Simulation summary

MnAl(001) [P4/mmm]/GaSe(0001) [P6₃/mmc]
functional: r2SCAN+rVV10
remark: this method failed a lab check: work of separation
work per unit area to separate the interface into two free surfaces: 0.826 J m-2